Computed values

Within r2SCAN+rVV10 + transition-state theory with a kT/h prefactor, an N dangling bond (backed by two Si) near the interface of Si3N4 on Si(001) (3.0 Å into the amorphous Si3N4 from interface 1, total charge 0, reaction: N-H + H′2 → N-H′ + HH′) (remark: one path at one site in one model; not checked against measurements) is found to have a log10 of the ZPE-corrected forward rate constant in s⁻¹ at 125 °C of -12.2 and a log10 of the ZPE-corrected forward rate constant in s⁻¹ at 400 °C of -1.7.
Within HSE06 on r2SCAN geometries, a Ga atom (bonded to 4 O; 2.79 Å from the defect) at interstitial H (charge +1; as a hydroxyl; nearest metals Ga at 2.4 Å, Zn at 2.7 Å, In at 2.7 Å, Ga at 2.8 Å and In at 3.2 Å) in amorphous In-Ga-Zn oxide (In:Ga:Zn = 3:2:1) (remark: such values missed their lab check; a learned potential made the glass) is found to have a NQCC C_Q for Ga-71 of 9.3 MHz.
an O vacancy near the interface of SiO2 on the polar faces of GaN (2.8 Å into the amorphous SiO2 from interface 2, the N face, (000-1), of GaN against SiO2, total charge 0, reaction: Si-Si + H2 → Si-H + H-Si) was studied in r2SCAN+rVV10 (remark: one path at one site in one model; not checked against measurements), where its initial-state energy relative to the isolated neutral site and gas-phase H2 equals -0.10 eV, its energy at the top of the minimum-energy path relative to the unreacted neutral site and isolated H2 equals 1.00 eV and its final-state energy on the reaction path, measured from the unreacted neutral site and isolated H2 equals -1.76 eV.
Within HSE06, a Ge vacancy near the SiO2/relaxed Si0.25Ge0.75(001) interface (6.1 Å from interface 2 on the Si0.25Ge0.75 side, at a site with 3 Ge and 1 Si nearest neighbours) (remark: one site in one model; a nearby site is lower; a lower state of another sort isn't counted; this method missed its lab check) is found to have a Franck–Condon (vertical) charge transition level, -2 → -3, above the Si0.25Ge0.75 valence band edge of 0.97 eV, an E_relax after vertical transition (-2 → -3) of 0.16 eV, a Franck–Condon (vertical) charge transition level, -3 → -2, above the Si0.25Ge0.75 valence band edge of 0.72 eV, an E_relax after vertical transition (-3 → -2) of 0.08 eV and a configuration-coordinate difference ΔQ between the -2 and -3 charge states of 2.8 amu^½ Å.